Calculated properties

| Crystal | Space group | System | Functional | Remark | Result |
|---|---|---|---|---|---|
| ZnLi4N2 | R-3m, No. 166 | (11-20) surface, d_slab = 3.6 Å | PBEsol | - | E_surf 0.74 J/m2 |
| SnAl12In4Sb15 | Imm2, No. 44 | - | r2SCAN | - | computed largest energy gap near the Fermi level 1.062 eV; computed energy gap between occupied and unoccupied states 0.000 eV |
| SnNiLa3 | P63/mmc, No. 194 | - | r2SCAN | - | average volume per atom 28.6 A^3/atom |
| WRbBr6 | R-3m, No. 166 | - | LDA | doubtful: a missing or small moment may come from starting with too little spin, or none | density of electronic states g(E) within roughly 0.4 eV on either side of the Fermi level 0.843 states/eV per atom |
| CoRu2 | P-3m1, No. 164 | Pd atom occupying a Ru lattice site, 1-in-18 replacement | r2SCAN | doubtful | total spin moment per cell 20.79 μB |
| lanthanum orthoferrite | R-3c, No. 167 | (11-20) surface, d_slab = 10.9 Å | r2SCAN | - | magnetic moment per atom 0.82 μB per atom |
| Ga2AgAu2Sc | P-3m1, No. 164 | (11-20) surface, d_slab = 6.7 Å | HSE06 | doubtful: it includes the strain energy of another functional's geometry | E_surf 1.13 J/m2 |
| CV2 | P-3m1, No. 164 | Bi atom occupying a vanadium lattice site, 1-in-18 replacement | PBEsol | - | density of electronic states g(E) within roughly 0.4 eV on either side of the Fermi level 0.568 states/eV per atom |
| FrCs2NbO4 | I-42m | - | r2SCAN | doubtful | mh* (harmonic average over directions) 4.039 m0 |
| Y2FeAl5Ga | I4mm | - | r2SCAN | doubtful | average volume per atom 18.4 A^3/atom |
| Mg2CoBr6 | P-31m | sheet, 2 layers | HSEsol | - | magnetic moment per atom 0.33 μB per atom |
| Pt2FeTi | I4/mmm, No. 139 | (100) surface, d_slab = 5.8 Å | r2SCAN | doubtful | mean NN distance 2.688 angstrom; extent of the slab's atomic coordinates along the surface normal 3.964 angstrom; smallest interatomic separation 2.672 angstrom |
| Mn2Pt6Ni | Fmmm | (001) surface, 11.6 Å film | PBEsol | not the ground state | mean NN distance 2.593 angstrom; extent of the slab's atomic coordinates along the surface normal 9.617 angstrom; smallest interatomic separation 2.556 angstrom |
| La2Sb | P4/nmm, No. 129 | (101) surface, d_slab = 4.1 Å | PBEsol | - | E_surf 0.99 J/m2 |
| InIr8 | I4/mmm, No. 139 | (100) surface, d_slab = 8.2 Å | HSE06 | - | computed Eg 0.00 eV |
| Cs2SeF2Cl4 | I4/mmm, No. 139 | Al atom occupying a Se lattice site, 1-in-4 replacement | r2SCAN | - | lattice parameter along the a axis 7.019 angstrom; lattice parameter c 10.40 angstrom; average distance from the impurity site to the 2 nearest atoms 1.743 angstrom; change in cell volume per atom -2.017 % |
| ZnAg2Sc | P4mm, No. 99 | (110) surface, d_slab = 11.7 Å | r2SCAN | - | electron work function 3.99 eV |
| InPd2RhSc4 | R-3m, No. 166 | neutral In on the Pd site, 32-atom host supercell, chemical potentials taken from the elemental phases | r2SCAN+rVV10 | - | defect formation enthalpy ΔHf 0.94 eV |
| ordered In0.25Al0.75As | P3m1, No. 156 | (11-20) surface, d_slab = 10.2 Å | r2SCAN | - | IP 5.48 eV |
| V2S3 | R-3c | (11-20) surface, 11.2 Å film | HISS | - | magnetic moment per atom 0.80 μB per atom |
| TaZrN3 | Pnma, No. 62 | - | PBEsol | - | computed energy gap between occupied and unoccupied states 0.000 eV |
| In2SrBa2As3P | Cm, No. 8 | - | r2SCAN | - | average volume per atom 29.9 A^3/atom |
| CoPd6Sb | P4/mmm | - | PBEsol | - | computed Eg 0.00 eV |
| Al4Mn4Si3Ge | I4mm, No. 107 | - | PBEsol | - | computed Eg 0.00 eV |